Simulation summary

r²SCAN+U run on Na₅Mn₂AlF₁₂ (P-1), (1-10) facet finished: surface energy = 0.50 J m⁻²